Calculated properties

r2SCAN meta-GGA predicts that the 197Au Mössbauer spectrum of Ba<sub>12</sub>Au<sub>6</sub>N in R-3 has a quadrupole splitting (QS) at the Au site of 1.63 mm/s, a zz component of the Au electric-field-gradient tensor in its principal axis system of 14.8 ×10²¹ V/m² and an Au quadrupolar asymmetry parameter η<sub>Q</sub> of 0.50.
r²SCAN+U gives Eu<sub>2</sub>GeI<sub>6</sub> in P-31m a Curie–Weiss temperature of 4.2 K.
r²SCAN + SOC gives Cu<sub>2</sub>MnSnTe<sub>4</sub> in I-42m a Mn orbital moment for magnetization along [0 −0.18 1] of 0.027 μB and a Mn orbital moment for magnetization along the a axis of 0.023 μB.
r2SCAN meta-GGA gives ZrNi<sub>2</sub>Pt in I-4m2 a zz component of the Pt electric-field-gradient tensor in its principal axis system of 8.70 ×10²¹ V/m² and a Pt quadrupolar asymmetry parameter η<sub>Q</sub> of 0.00.
r2SCAN meta-GGA gives calcium nickel nitride in P4/mmm a bulk modulus B of 109 GPa.
r²SCAN+U gives Eu<sub>2</sub>CdAs<sub>2</sub> in Cmc2<sub>1</sub> a Curie–Weiss temperature of 4.3 K.
r²SCAN+U shifted to the HSE06 gap gives Na3Fe2SnO6 in C2 a 589 nm absorption coefficient due to k-conserving transitions of 5.1 per μm.
HSE06 + SOC predicts that holes in Cu<sub>2</sub>CdO<sub>4</sub> in I4<sub>1</sub>/amd has a Seebeck coefficient at 600 K and a carrier concentration of 1e+18 cm⁻³ of 865 μV K⁻¹, a Seebeck coefficient at 600 K and a carrier concentration of 1e+19 cm⁻³ of 666 μV K⁻¹, a Seebeck coefficient at 600 K and a carrier concentration of 1e+20 cm⁻³ of 468 μV K⁻¹ and a Seebeck coefficient at 600 K and a carrier concentration of 1e+21 cm⁻³ of 272 μV K⁻¹.
r²SCAN+U predicts that MnAlIrO6 in P-31c has a zz component of the Mn electric-field-gradient tensor in its principal axis system of 0.00 ×10²¹ V/m², a magnitude of C<sub>Q</sub>(Al) of 0.289 MHz, a max. NQR freq. (Al) of 0.087 MHz and a zz component of the Ir electric-field-gradient tensor in its principal axis system of 14.8 ×10²¹ V/m².
r²SCAN + SOC predicts that V<sub>5</sub>FeSi<sub>2</sub> in P-4m2 has an orbital moment of Fe for c-axis magnetisation of 0.033 μB and a Fe orbital moment for magnetization along the a axis of 0.023 μB.
r2SCAN meta-GGA gives Y<sub>2</sub>Au<sub>2</sub>Sn<sub>3</sub> in Cmcm a zz component of the Au electric-field-gradient tensor in its principal axis system of 18.5 ×10²¹ V/m², an Au quadrupolar asymmetry parameter η<sub>Q</sub> of 0.21, a magnitude of C<sub>Q</sub>(Au) of 244 MHz and a max. NQR freq. (Au) of 123 MHz.
r2SCAN meta-GGA gives AgAu<sub>2</sub> in Immm a zz component of the Au electric-field-gradient tensor in its principal axis system of -2.53 ×10²¹ V/m², an Au quadrupolar asymmetry parameter η<sub>Q</sub> of 0.57, a magnitude of C<sub>Q</sub>(Au) of 33.5 MHz and a max. NQR freq. (Au) of 17.7 MHz.
r2SCAN meta-GGA gives amorphous Ge24Te44Se32 (remark: a learned potential made the glass) a low-frequency dielectric constant of 15.540.
r²SCAN+U gives AgMo(SO<sub>4</sub>)<sub>2</sub> in C2/m a density-of-states mass of conduction electrons of 4.8 m₀, an electron effective density of states (Nc) at 300 K of 2.6e+20 cm⁻³, a spacing of the two lowest conduction bands in the spin channel of the CBM of 0.01 eV, an effective mass (holes) of 8.4 m₀, a hole density-of-states effective mass of 8.0 m₀ and a N<sub>v</sub> at 300 K of 5.6e+20 cm⁻³.
r2SCAN meta-GGA gives FePt<sub>2</sub>Zn in I4/mmm a zz component of the Fe electric-field-gradient tensor in its principal axis system of -0.10 ×10²¹ V/m², a zz component of the Pt electric-field-gradient tensor in its principal axis system of 10.0 ×10²¹ V/m² and a Pt quadrupolar asymmetry parameter η<sub>Q</sub> of 0.00.
r2SCAN meta-GGA gives KCu2Cl4 in Fddd a spin stiffness D of 197 meV Å² and a micromagnetic exchange constant of 0.48 pJ/m.
r2SCAN meta-GGA predicts that the Ti 2p core level of B19 TiPt in Pmma (reference: titanium, in space group 194) has a binding energy shift ΔE<sub>B</sub> of 0.15 eV and a relaxation contribution to the binding energy shift of -0.35 eV.
r2SCAN meta-GGA gives the 197Au Mössbauer spectrum of Sc<sub>2</sub>Mg<sub>2</sub>Ag<sub>2</sub>AuZn in P-4m2 a quadrupole splitting (QS) at the Au site of 0.08 mm/s.
r²SCAN+rVV10 with HSE06 band edges predicts that tetragonal barium titanate (100) on a tetragonal BaCu<sub>2</sub>O<sub>2</sub>(001) substrate has a VBM of the film relative to the substrate of -0.98 eV and a CBM of the film relative to the substrate of -0.28 eV.
r²SCAN with HSE06 band edges gives aluminum on the titanium site (AlTi) in TiSn<sub>2</sub>O<sub>4</sub> in P4<sub>2</sub>/mbc (growth conditions most conducive to defect formation) (remark: further charges may be stable) a defect formation energy at mid-gap of 0.51 eV.
r2SCAN meta-GGA gives W3Ni2Ir2 in Cmmm a magnitude of C<sub>Q</sub>(Ir) of 71.8 MHz and a max. NQR freq. (Ir) of 41.1 MHz.
r²SCAN with HSE06 band edges predicts that nitrogen on the oxygen site (NO) in SrCa<sub>2</sub>O<sub>3</sub> in P-3m1 (site multiplicity 1, Wyckoff letter b, coordinates 0, 0, 0.5) has a (0/−1) charge transition level above the VBM of 2.50 eV and a (0/−1) charge transition level below the CBM of 2.50 eV.
r2SCAN meta-GGA predicts that La<sub>2</sub>Ge in Pnma has a zz component of the Ge electric-field-gradient tensor in its principal axis system of 0.98 ×10²¹ V/m², a Ge quadrupolar asymmetry parameter η<sub>Q</sub> of 0.49, a magnitude of C<sub>Q</sub>(Ge) of 4.66 MHz and a max. NQR freq. (Ge) of 0.762 MHz.
r2SCAN meta-GGA predicts that Mg<sub>2</sub>CoPt<sub>9</sub> in P4/mmm has a Mg quadrupolar asymmetry parameter η<sub>Q</sub> of 0.00, a magnitude of C<sub>Q</sub>(Mg) of 0.200 MHz and a max. NQR freq. (Mg) of 0.060 MHz.
r²SCAN + SOC predicts that Mn<sub>2</sub>Pd<sub>4</sub>AlSn in R-3m has an orbital moment of Mn for c-axis magnetisation of 0.012 μB, an orbital moment of Al for c-axis magnetisation of 0.001 μB, a Mn orbital moment for magnetization along the a axis of 0.014 μB and an Al orbital moment for magnetization along the a axis of 0.002 μB.
r2SCAN meta-GGA predicts that Cr3Ni4Rh4 in Immm has a hull distance of 69 meV/atom, an energy of cohesion of 4.65 eV atom⁻¹, a DOS at E<sub>F</sub> of 1.02 per eV per atom, a γ<sub>band</sub> of 26.3 mJ/(mol K²) and a density of 9.76 g/cm³.
r2SCAN meta-GGA predicts that Ba<sub>5</sub>Sn<sub>2</sub>Bi in I4/mcm has a Bi 6s-band center vs. VBM (occupied states) of -10.24 eV and a Bi 6p-band center vs. VBM (occupied states) of -1.77 eV.
r²SCAN+rVV10 gives SnIrS<sub>3</sub> in P2<sub>1</sub>/m a zz component of the Ir electric-field-gradient tensor in its principal axis system of 9.94 ×10²¹ V/m², an Ir quadrupolar asymmetry parameter η<sub>Q</sub> of 0.29, a magnitude of C<sub>Q</sub>(Ir) of 196 MHz and a max. NQR freq. (Ir) of 99.4 MHz.
r2SCAN meta-GGA predicts that Ca<sub>2</sub>Ir<sub>2</sub>Sn<sub>3</sub> in C2/m has a zz component of the Ir electric-field-gradient tensor in its principal axis system of 7.36 ×10²¹ V/m² and an Ir quadrupolar asymmetry parameter η<sub>Q</sub> of 0.10.
r²SCAN + SOC gives LaCoZn<sub>2</sub>Ga in P4/mmm an orbital moment of La for c-axis magnetisation of -0.005 μB.
r2SCAN meta-GGA predicts that Ca<sub>2</sub>Hg in Pnma has a zz component of the Hg electric-field-gradient tensor in its principal axis system of -11.4 ×10²¹ V/m², a Hg quadrupolar asymmetry parameter η<sub>Q</sub> of 0.79, a magnitude of C<sub>Q</sub>(Hg) of 107 MHz and a max. NQR freq. (Hg) of 58.5 MHz.
r2SCAN meta-GGA predicts that Zn<sub>3</sub>Ta<sub>2</sub>O<sub>8</sub> in C2/c has a polaron mass for electrons of 1.4 m₀.